With PBEsol, we obtain for polar orthorhombic (Pca21) HfO2 with Si on 6.25% of the cation sites and Ti on 6.25% of the cation sites (mechanically free, single Hf28Si2Ti2O64 SQS, monodomain, long axis as 1, polarization as 3, sign of P taken from the fluorite reference) (remark: not checked against measurements; the polar phase is strongly distorted; uncertain, as one strain is very soft) a piezoelectric constant d33 of -8.2 pm/V, a piezoelectric constant d31 of -16.2 pm/V, a piezoelectric constant d32 of 4.3 pm/V, a piezoelectric constant d15 of -18.4 pm/V and a piezoelectric constant d24 of 14.5 pm/V.
With ωB97X-D3(BJ), we obtain for the gas-phase TaHI4 + AlH3 ligand-exchange product complex before dissociation into TaH2I3 and AlH2I (S = 0) a I-Al Mayer bond order (additional bond between the two reactants) of 0.69 and a total Hirshfeld charge on the first reactant's atoms of 0.04 e.
Calculations on MgZnO2 (Pmc21) with Zr on 6.25% of the Zn sites (1.3×10²¹ cm⁻³) (ordered alloy, periodic array of neutral dopants, at the undoped r2SCAN lattice, no spin-orbit coupling) with r2SCAN (remark: not checked against measurements; the conduction band edge is ill-defined) yield a shift on doping of the lowest level into which the conduction band edge splits of -0.386 eV, a spectral weight of the lowest level into which the conduction band edge splits of 68 %, a shift on doping of the second-lowest level into which the conduction band edge splits of 1.015 eV and a spectral weight of the second-lowest level into which the conduction band edge splits of 25 %.
Calculations on a bilayer of GaSe-type Ga2SSe (S-Ga-Ga-Se from the bottom) on H-MoTe2 in AbA AccA stacking (registry given bottom first, anions in caps, strained to a shared lattice constant a) with LDA (remark: not checked against measurements) yield an energy relative to AbA BaaB stacking of 67.85 meV per unit cell, an interlayer spacing between the facing atomic planes of 3.925 Å and an electrostatic potential step (vacuum above minus below) of 213.4 mV.
Calculations on La on Zr's site next to W on Hf's site in HfZrO4 in Pc (polar orthorhombic phase, Hf and Zr in alternate (001) planes, charge -3, spin 1, about C1 symmetry, nucleus: Hf with 7 O at 2.06 to 2.24 Å, 3.34 Å from the atom with the most spin) with DD-PBE0 on HSE06 geometries (remark: hardly checked against measurements for such a metal; the isotropic part lacks core polarization) yield an isotropic ¹⁷⁷Hf hyperfine coupling a of -2.69 MHz and an axial ¹⁷⁷Hf hyperfine coupling b (A∥ = a + 2b) of 0.67 MHz.
Calculations on an unsupported (001) nanosheet comprising 6 cationic layers of t-HfO2 (P42/nmc) (orientation given for a 3.6 × 3.6 × 5.2 Å bulk cell, each surface carrying 2 adsorbed H2O per 25 Å²) with r2SCAN+rVV10 (remark: not checked against measurements; the film left that phase as it relaxed, and what it became depends on the search) yield an effective coordination number in cation layer 1 (counted from the surface, mean of both faces) of 6.6, an effective coordination number in cation layer 2 (counted from the surface, mean of both faces) of 6.6 and an effective coordination number in cation layer 3 (counted from the surface, mean of both faces) of 6.6.
Calculations on Ti–O scission by 2 HF(aq) in the Ti(OH)3-OTi(OH)3 cluster representing TiO2 (3 additional explicit water molecules, 1 M preassociated etchant, incoming ligand binds to the metal first) with LC-ωPBE-D3(BJ)/SMD//B3LYP-D4 (remark: this method missed its lab check; includes the metal's uptake of water; the metal may hold too few waters; forms with a further bridge, which can be much lower, were left out) yield a Gibbs energy of the reactant complex relative to the separated reactants (25 °C) of -8.9 kJ/mol, a Gibbs energy of the first transition state relative to the separated reactants (Ti-F forms, 25 °C) of 2.6 kJ/mol, a Gibbs energy of the first intermediate relative to the separated reactants (with the bond whole and a new group other than water on the metal, 25 °C) of -45.0 kJ/mol, a Gibbs energy of the second transition state relative to the separated reactants (Ti-F forms, 25 °C) of -20.5 kJ/mol, a Gibbs energy of the second intermediate relative to the separated reactants (with the bond whole and a new group other than water on the metal, 25 °C) of -76.4 kJ/mol and a Gibbs energy of the third transition state relative to the separated reactants (Ti-O breaks, 25 °C) of -38.8 kJ/mol.
Calculations on the reaction Si-C + HBr → Si-Br + H-C of one molecule with one Si-C bond in a-SiOCN containing 11 at.% H (Si40O40N18C10H14 cell) (one 2.03 Å Si–C bond chosen for a low transition state, attacked Si bonded to 1 O, 1 N and 2 C, leaving C bonded to 4 Si at 99°, 115° and 116° to the bond) with rev-vdW-DF2 on r2SCAN+rVV10 geometries (remark: not checked against measurements; the glass is a bond-switching model) yield an energy of the molecule beside the bond before it reacts (relative to the free gas and the empty glass) of -0.54 eV.
With DD-RSH-CAM, we obtain for Cu at the La position in A-lanthanum(III) oxide (remark: less sure for a partly filled d or f shell; r2SCAN misplaces the host's 4f levels; the host's gap may be too wide; this method missed its lab check) a transition level above valence band (+3/+1) of 1.46 eV, a transition level below conduction band (+3/+1) of 4.77 eV, a transition level above valence band (+1/-1) of 2.18 eV, a transition level below conduction band (+1/-1) of 4.05 eV, a transition level above valence band (-1/-2) of 4.07 eV and a transition level below conduction band (-1/-2) of 2.16 eV.
Calculations on the reaction Al(CH3)3Cl* + NiCl* → Al(CH3)2Cl* + Ni(CH3)Cl* on Al-terminated Ni2Al3(10-11) with RPBE//rev-vdW-DF2 (remark: this method puts whole depositions too far uphill) yield a reaction energy (each species adsorbed separately) of -0.30 eV.
Calculations on single Cd atom on freestanding pristine monolayer TiS2 in the 1T phase with r2SCAN+rVV10 (remark: this method missed its lab check) yield a binding energy (at its deepest site, against the free atom, positive if bound) of 0.66 eV, an energy relative to the free atom (at the transition state for passing through) of 2.48 eV, an energy relative to bulk Cd (at its deepest site) of 0.67 eV and an energy relative to bulk Cd (at the transition state for passing through) of 3.80 eV.
Calculations on an In atom (bonded to 6 O; 3.76 Å from the defect) at interstitial H (charge -1; as a hydroxyl; nearest metals Ga at 2.2 Å, Zn at 2.3 Å, In at 2.4 Å, In at 3.0 Å and In at 3.0 Å) in amorphous In-Ga-Zn oxide (In:Ga:Zn = 2:1:1) with r2SCAN (remark: not checked against measurements; a learned potential made the glass; it may ionize in a larger cell; metals trap two of the electrons, and in HSE06 such forms are almost never as stable as charge +1; without the cell's charged background, about 0.2 eV higher per unit of positive charge; with the core hole its sign may differ) yield an initial-state In 1s binding-energy shift (relative to its element's mean in the defect-free film) of -0.22 eV and an initial-state In 1s binding-energy shift (relative to the same atom without the defect) of 0.05 eV.
With one-shot HSE06 on r2SCAN+rVV10 orbitals and geometries, we obtain for a free-standing (-111) slab of monoclinic (P21/c) Hf0.5Zr0.5O2 with 6 cation layers (Hf and Zr in alternate planes, with 2 H2O taken up on each face, doped with 1 La for Hf and 1 interstitial H per 44 Å² cell, dopants in the second cation layer at the face with the higher vacuum level before doping) (remark: not checked against measurements) a solution energy (taking up hexagonal La2O3 and H2O and giving off monoclinic HfO2) of 0.861 eV per La.
Calculations on the reaction Rh(cod)(Cp)* → Rh(cyclo[CCHCHCHCH])(cod)* + H* on Rh(211) precovered with 7.9 NH per nm² (1.78 nm² cell, cod: 1,5-cyclooctadiene) with RPBE//rev-vdW-DF2 yield an energy of the transition state relative to the gas-phase reactant of 1.63 eV.
Calculations on the gas-phase dissociative electron attachment e⁻ + S(NEt2)2 → S(NEt2) + NEt2⁻ with PBE0-D3(BJ)//ωB97X-D3(BJ) (remark: not checked against measurements) yield a thermochemical threshold energy at 0 K of 1.28 eV.
Calculations on a Ga atom (with a share of the trapped electrons; neighbours O at 1.84, 1.89 and 1.94 Å; nearest metal Ga at 2.47 Å; 4.33 Å from the defect) at interstitial H (charge -1; as a hydroxyl; nearest metals Zn at 2.4 Å, Zn at 2.5 Å, Ga at 2.6 Å, Zn at 2.7 Å and Ga at 2.9 Å) in amorphous GaZnO_x (Ga/Zn = 1/1) with r2SCAN (remark: a learned potential made the glass; metals trap two of the electrons) yield a gain of s electrons in the atom's sphere (relative to the same atom without the defect) of 0.10.
Calculations on interstitial Li paired with Al at the Ga position in gallium(III) nitride (charge +1, atom: Li with 3 N at 1.95 to 1.97 Å and 6 Ga at 2.31 to 2.41 Å, part of the defect) with HSE06 ΔSCF on r2SCAN geometries (remark: such values missed their lab check, which had only other elements) yield a core-level Li 1s binding-energy shift (relative to Li on Ga's site at charge -2) of 4.02 eV.
Calculations on a C atom (in C12H33N4Zr; bonded to 2 H, N and C; C-N 1.45 Å, C-C 1.52 Å; one of 3 alike) of reacted Zr(NEtMe)4 (turned into C12H33N4Zr (with H from the slab, on O)) on (0001) surface of β-Si3N4 with OH and NH coverages of 6.0 and 6.0 nm⁻² (surface coverage 0.67 nm⁻²) with PBEsol ΔSCF on r2SCAN+rVV10 geometries (remark: not checked against measurements; the surface is metastable, as it has a lower form; other products may be lower) yield a core-level C 1s binding-energy shift (relative to C bonded to 2 H, N and C in gaseous Zr(NEtMe)4) of -0.19 eV.
With TASK, we obtain for N on As's site with added H near the interface of Al2O3 on As-terminated In0.5Ga0.5As(001) (3.8 Å into the In0.5Ga0.5As from its upper (001) interface with Al2O3, arsenic-terminated (interface 1)) (remark: one site in one model; shallow levels aren't counted; includes a wider rearrangement of the stack) a stable charge with the Fermi level at the VBM of In0.5Ga0.5As of 1 e and a stable charge with the Fermi level at the CBM of In0.5Ga0.5As of -1 e.
Calculations on Ca at the Mo position in cubic Mo3Al in Pm-3n with r2SCAN (remark: not checked against measurements) yield a solution energy (against bulk Ca and bulk Mo) of 3.46 eV.
With r2SCAN+rVV10//rev-vdW-DF2, we obtain for the reaction AlH(Me-amd)* → Al(Me-amd)* + H* on Al-terminated NiAl(100) (Me-amd: N,N'-dimethylacetamidinate) (remark: the same calculation in rev-vdW-DF2 missed its lab check) an activation barrier from the adsorbed reactant of 0.84 eV.
Calculations on an Al atom (bonded to 2 C and Cl, and to Ge of the surface) of intact adsorbed AlMe2Cl on uncovered (100) face of Si0.5Ge0.5, reconstructed into asymmetric dimers with primitive (2×2) periodicity (surface coverage 0.82 nm⁻²) with r2SCAN ΔSCF on r2SCAN+rVV10 geometries (remark: its lab check passed, but had no case like this; one random arrangement of the alloy; its calibration, in a metal, may not carry over; at best metastable, as a reacted form is lower) yield a core-level Al 2p3/2 binding energy (from the vacuum level of the adsorbate-free surface, calibrated to one measured line) of 77.96 eV.
Calculations on Al vacancy hopping in cubic platinum dialuminide in Fm-3m (diffusion of the material's own atoms) with optB86b-vdW on r2SCAN geometries (remark: not checked against measurements; activation energies built on it missed their lab check) yield a migration barrier (in all three dimensions) of 0.93 eV.
With r2SCAN + transition-state theory with a kT/h prefactor, we obtain for a silicon dangling bond back-bonded to three carbon atoms near the interface of SiO2 with the (11-20) face of 4H-SiC (0.8 Å into the 4H-SiC from interface 1, total charge 0, reaction: Si-H + H′2 → Si-H′ + HH′) (remark: one path at one site in one model; an end point may not be fully relaxed; the same calculation in HSE06 missed its lab check) a log10 of the zero-point-corrected forward rate per second (at 125 °C) of -21.1 and a log10 of the zero-point-corrected forward rate per second (at 400 °C) of -7.0.
With r2SCAN on HSE06 geometries, we obtain for Zn at the Al position paired with Mg at the Al position in α-aluminium oxide in R-3c (charge -1, spin 1/2, about C1 symmetry, nucleus: Mg with 6 O at 1.93 to 2.09 Å, part of the defect, 1.98 Å from the atom with the most spin) (remark: HSE06, which gave the structure, may spread the hole too far) a net spin on the atom (in its Voronoi cell) of -0.001 electrons.
Calculations on the product complex of the gas-phase protolysis Ir(CH2CHCHCH2)Cp + CH3OH → Ir(CH2CHCHCH2)(CH3O) + CpH (S = 0) with PBE0-D3(BJ)//ωB97X-D3(BJ) (remark: not checked against measurements) yield an enthalpy at 298 K relative to the separated reactants of 79.2 kJ/mol.
With r2SCAN ΔSCF on r2SCAN+rVV10 geometries, we obtain for an O atom (in C5H2F6O2; bonded to C, and to Si of the surface; accepting an H bond from O) of reacted hexafluoroacetylacetone (enol) (inserted into a surface Si-Si bond) on Si(100)-(2×1) with two F atoms per dimer, one at each end (surface coverage 0.85 nm⁻²) (remark: not checked against measurements; other products may be lower) a core-level O 1s binding-energy shift (relative to O bonded to C in gaseous Hhfac) of -0.43 eV, an initial-state part of the O 1s shift (relative to O bonded to C in gaseous Hhfac) of 1.27 eV and a final-state (screening) part of the O 1s shift (relative to O bonded to C in gaseous Hhfac) of -1.70 eV.
With RPBE on r2SCAN geometries, we obtain for Zn at the Ti position in tetragonal dititanium nitride in P4_2/mnm (remark: not checked against measurements) a solution energy (against bulk Zn and bulk Ti) of 3.03 eV.
With LDA, we obtain for (Nb, N) co-substituted perovskite BaTiO3 (1 Nb on Ti sites and 1 N on O sites per 8 formula units) (most favorable arrangement found, cell and ions relaxed, space group Cm (No. 8), referred to pseudo-cubic axes a ≤ b ≤ c) (remark: the same calculation in PBEsol on the r2SCAN+rVV10 structure missed its lab check) an optical permittivity along a of 6.28, an optical permittivity along b of 6.28 and an optical permittivity along c of 6.33.
With r2SCAN-D4//ωB97X-D3(BJ), we obtain for the gas-phase protolysis Co(Me-amd)2 + HCOOH → Co(Me-amd)(HCOO) + HMe-amd (HMe-amd: N,N'-dimethylacetamidine, Me-amd: N,N'-dimethylacetamidinate) (remark: the same calculation in ωB97M-V missed its lab check on transition metals' reaction enthalpies) a reaction enthalpy at 298 K of -25.3 kJ/mol.
With LAK on r2SCAN geometries, we obtain for an O atom (bonded to 2 In and 2 Zn at 1.99 to 2.18 Å) (the lower in coupling of 2 such) in amorphous phase of In-Ga-Zn-O with 2:1:3 cation stoichiometry (melt-quench model no. 4, without defects) (remark: such values missed their lab check; a learned potential made the glass; the sign means little, as η is near 1) a quadrupole coupling C_Q of ¹⁷O of 2.65 MHz.
With r2SCAN molecular dynamics, we obtain for one impact of a neutral 25 eV Ar atom on initially bare W(110) after adding 14.2 F per nm² (incident along the normal, aimed at a point 0.1 Å from the middle of the widest gap between the top atoms, on a line that passes 1.92 Å from F 1.6 Å above the top and 1.74 Å from F 1.2 Å above the top, slab at 0 K, depths below the host's highest atom, negative above it) (remark: one trajectory, not a mean) a depth of the projectile (at 40.9 fs) of -1.26 Å, a depth of the projectile (at 51.5 fs) of -1.75 Å, a depth of the projectile (at 61.9 fs) of -2.37 Å, a depth of the projectile (at 71.9 fs) of -3.01 Å, a depth of the projectile (at 81.7 fs) of -3.65 Å and a depth of the projectile (at 91.6 fs) of -4.29 Å.